Crystal, Space group, Theory, Result
CsNaAg2Po2, P-3m1, r²SCAN+rVV10, minimum Ag–Po interatomic distance 2.92 angstrom; minimum Na–Ag interatomic distance 3.13 angstrom; minimum Cs–Po interatomic distance 3.88 angstrom
BaPd2P, Cmmm, r²SCAN, minimum Pd–P interatomic distance 2.41 angstrom; minimum Ba–Pd interatomic distance 3.24 angstrom
LaMgZn2Ge2, No. 164, r²SCAN, minimum Zn–Ge interatomic distance 2.56 angstrom; minimum Mg–Zn interatomic distance 2.84 angstrom; minimum La–Ge interatomic distance 3.21 angstrom
CuNi3Se4, No. 115, r²SCAN, minimum Ni–Se interatomic distance 2.29 angstrom; minimum Cu–Se interatomic distance 2.37 angstrom
LaIrSn2, No. 63, r²SCAN, minimum Ir–Sn interatomic distance 2.56 angstrom; minimum La–Sn interatomic distance 3.43 angstrom
LaY3Pd4, Pm, r²SCAN, minimum La–Pd interatomic distance 2.90 angstrom; minimum Y–Pd interatomic distance 2.90 angstrom; dNN(Pd–Pd) 2.93 angstrom
Ca3Ga2N4, C2/m, r²SCAN, minimum Ga–N interatomic distance 1.89 angstrom; minimum Ca–N interatomic distance 2.41 angstrom
CaZnGa, P-6m2, r²SCAN, minimum Zn–Ga interatomic distance 2.57 angstrom; minimum Ca–Zn interatomic distance 3.17 angstrom
K3AgSe4, No. 71, r²SCAN+rVV10, dNN(Se–Se) 2.46 angstrom; minimum Ag–Se interatomic distance 2.66 angstrom; minimum K–Se interatomic distance 3.27 angstrom
CaRhP2O7, No. 74, r²SCAN, minimum P–O interatomic distance 1.48 angstrom; minimum Rh–O interatomic distance 2.03 angstrom; minimum Ca–O interatomic distance 2.32 angstrom
CsRbAgBi, No. 11, r²SCAN+rVV10, minimum Ag–Bi interatomic distance 2.77 angstrom; minimum Rb–Bi interatomic distance 3.76 angstrom; minimum Cs–Rb interatomic distance 3.87 angstrom
Pb3Cu2I8, No. 12, r²SCAN+rVV10, minimum Cu–I interatomic distance 2.54 angstrom; minimum Pb–I interatomic distance 3.22 angstrom
CoTa3(PO4)6, P1, r²SCAN+U, minimum P–O interatomic distance 1.48 angstrom; minimum Co–O interatomic distance 1.93 angstrom; minimum Ta–O interatomic distance 1.94 angstrom
BaCaPt4, No. 216, r²SCAN, dNN(Pt–Pt) 2.76 angstrom; minimum Ba–Pt interatomic distance 3.25 angstrom; minimum Ca–Pt interatomic distance 3.25 angstrom
Ta2RuPt, No. 123, r²SCAN, minimum Ta–Pt interatomic distance 2.80 angstrom; minimum Ta–Ru interatomic distance 2.80 angstrom
NbVCo2, P4/mmm, r²SCAN, minimum V–Co interatomic distance 2.53 angstrom; minimum Nb–Co interatomic distance 2.65 angstrom
Sr2Ir3ZnSb4, P-4m2, r²SCAN, minimum Ir–Sb interatomic distance 2.63 angstrom; minimum Zn–Sb interatomic distance 2.71 angstrom; minimum Sr–Sb interatomic distance 3.49 angstrom
Ti2Mn3Sb2, R3m, r²SCAN, minimum Mn–Sb interatomic distance 2.66 angstrom; minimum Ti–Mn interatomic distance 2.68 angstrom
Rb3Ho(AsO4)2, No. 164, r²SCAN, minimum As–O interatomic distance 1.65 angstrom; minimum Ho–O interatomic distance 2.23 angstrom; minimum Rb–O interatomic distance 2.69 angstrom
SrZrO3, No. 99, r²SCAN, minimum Zr–O interatomic distance 2.02 angstrom; minimum Sr–O interatomic distance 2.72 angstrom
K2PbHgF8, No. 10, r²SCAN, minimum Hg–F interatomic distance 2.00 angstrom; minimum Pb–F interatomic distance 2.07 angstrom; minimum K–F interatomic distance 2.62 angstrom
CaCo2(P2O7)2, No. 1, r²SCAN+U, minimum P–O interatomic distance 1.48 angstrom; minimum Co–O interatomic distance 1.92 angstrom; minimum Ca–O interatomic distance 2.18 angstrom
Ta5Co8, No. 166, r²SCAN, dNN(Co–Co) 2.30 angstrom; minimum Ta–Co interatomic distance 2.45 angstrom
Fe4NiPd2Pt2, No. 12, r²SCAN, minimum Ni–Pd interatomic distance 2.58 angstrom; minimum Fe–Pd interatomic distance 2.60 angstrom; minimum Fe–Pt interatomic distance 2.62 angstrom